First-principles data

| Crystal | Symmetry | Case | experiment | Method | Result |
|---|---|---|---|---|---|
| H3SBr | R3m | - | - | HSE06+BSE | lowest direct exciton binding energy 0.800 eV; lowest dipole-allowed exciton energy 4.972 eV; BSE refractive index at 589 nm 2.184 |
| orthorhombic ordered Cd0.5Zn0.5S (110) | Pmc21, no. 26 | 3.4 Å thin film | - | HSE06+BSE | lowest direct exciton binding energy 1.186 eV; lowest dipole-allowed exciton energy 2.189 eV |
| Mg3S2Se | Immm | (010) surface, 5.3 Å film | - | HSE06+BSE | lowest direct exciton binding energy 0.833 eV |
| LiAlSiGeO6 | P2 | - | - | G0W0+BSE | lowest direct exciton binding energy 1.301 eV; lowest dipole-allowed exciton energy 6.248 eV; BSE refractive index at 589 nm 1.568 |
| monoclinic LiAgSb2O4 | Pm, no. 6 | - | - | HSE06+BSE | lowest direct exciton binding energy 0.401 eV; BSE refractive index at 589 nm 2.476 |
| BeZnSe2 | Pmc21 | (010) surface, 6.6 Å film | - | HSE06+BSE | lowest direct exciton binding energy 0.711 eV; lowest dipole-allowed exciton energy 2.802 eV |
| zircon-type ZrSiO4 | - | - | refractive index = 1.92 (zircon, at 589 nm, 293 K) | HSE06+BSE | lowest direct exciton binding energy 0.915 eV; lowest dipole-allowed exciton energy 5.876 eV; BSE refractive index at 589 nm 2.034 |
| tetragonal K2TlPO4 | I-42m, no. 121 | - | - | HSE06+BSE | lowest direct exciton binding energy 1.052 eV; lowest dipole-allowed exciton energy 3.780 eV; BSE refractive index at 589 nm 1.978 |
| rhombohedral magnesium telluride | R-3m, no. 166 | isolated sheet, 1-layer | - | HSE06+BSE | lowest direct exciton binding energy 0.838 eV; lowest dipole-allowed exciton energy 3.032 eV |
| monoclinic Na4AlGaF10 | C2/m, no. 12 | - | - | HSE06+BSE | lowest direct exciton binding energy 2.177 eV; lowest dipole-allowed exciton energy 6.452 eV; BSE refractive index at 589 nm 1.402 |
| tetragonal BaSe2S (100) | P-421m, no. 113 | 3.5 Å thin film | - | HSE06+BSE | lowest direct exciton binding energy 1.274 eV; lowest dipole-allowed exciton energy 0.997 eV |
| trigonal InGaSSe | P3m1, no. 156 | isolated sheet, N = 2 layers | - | HSE06+BSE | lowest direct exciton binding energy 0.378 eV; lowest dipole-allowed exciton energy 1.732 eV |
| SrZn2F6 | P-31m | - | - | HSE06+BSE | lowest direct exciton binding energy 1.779 eV; lowest dipole-allowed exciton energy 5.809 eV; BSE refractive index at 589 nm 1.530 |
| rhombohedral Pt3TeS4Se | R3, no. 146 | isolated sheet, 1-layer | - | HSE06+BSE | lowest direct exciton binding energy 0.618 eV; lowest dipole-allowed exciton energy 1.663 eV |
| rhombohedral BaAlGaB2O7 | R3, no. 146 | - | - | HSE06+BSE | lowest direct exciton binding energy 1.372 eV; lowest dipole-allowed exciton energy 4.776 eV; strong-absorption onset (α = 10 μm⁻¹) 4.657 eV; reflectance at 589 nm 6.290 %; optical constant n at 589 nm 1.669 |
| orthorhombic AgHS | Aem2, no. 39 | isolated sheet, 1-layer | - | G0W0+BSE | lowest direct exciton binding energy 0.978 eV; lowest dipole-allowed exciton energy 3.146 eV |